Computed values

cubic RbUO$_{3}$ (Pm$\bar{3}$m) / r2SCAN meta-GGA / elastic shear modulus 75 GPa / E 193 GPa
kesterite Cu$_{2}$BeSnSe$_{4}$, (101) face / r2SCAN meta-GGA / surface energy per unit area 0.43 J/m2